DFT results

LuSc3O6 [R3] by MACE-MPA-0 (machine-learned potential) → enthalpy of formation -3.71 eV atom⁻¹
orthorhombic TiTaO₄ [Cmmm] by PBE (remark: doubtful: it includes the strain energy of another functional's geometry) → enthalpy of formation -2.82 eV atom⁻¹
monoclinic Ta₄Nb₂N₃ [C2/m] by SCAN (remark: doubtful: it includes the strain energy of another functional's geometry) → enthalpy of formation -1.00 eV atom⁻¹
RuPdSi2 [P21] by PET-OMat-S (machine-learned potential) → enthalpy of formation -0.56 eV atom⁻¹
WSTe [R3m], R3m order with 55% unlike pairs by PBE+D3(BJ) → enthalpy of formation -0.47 eV atom⁻¹
trigonal Ti₈Al₂C₃N₃ [P3̄m1] by PBEsol → enthalpy of formation -1.37 eV atom⁻¹
chalcopyrite CdSnSb₂ by r2SCAN → enthalpy of formation -0.09 eV atom⁻¹
trigonal Cd₂SeTe [P3̄m1] by PBE → enthalpy of formation -0.38 eV atom⁻¹
monoclinic InGaTe₂ [C2/m] by MACE-MPA-0 (machine-learned potential) → enthalpy of formation -0.29 eV atom⁻¹
tetragonal LaLuAl₂O₆ [P4/mmm] by SevenNet-0 (machine-learned potential) → enthalpy of formation -3.25 eV atom⁻¹
rhombohedral TiBiFe₂O₆ [R3] by PBEsol (remark: not the ground state) → enthalpy of formation -1.67 eV atom⁻¹
Sr2ZrOsO6 [P4/mmm] by rSCAN (remark: doubtful: it includes the strain energy of another functional's geometry) → enthalpy of formation -2.75 eV atom⁻¹
tetragonal Pb₂HfSnO₆ [I4mm] by SevenNet-0 (machine-learned potential) → enthalpy of formation -2.02 eV atom⁻¹
Al3PSb2 [I4/mmm] by PET-OMAD-S (machine-learned potential) → enthalpy of formation -0.04 eV atom⁻¹
NaTi2Mn6O13 [R-3] by PBE+U → enthalpy of formation -2.39 eV atom⁻¹
Ca2GaTaN4 [P4mm] by vdW-DF-C09 (remark: doubtful: it includes the strain energy of another functional's geometry) → enthalpy of formation -1.26 eV atom⁻¹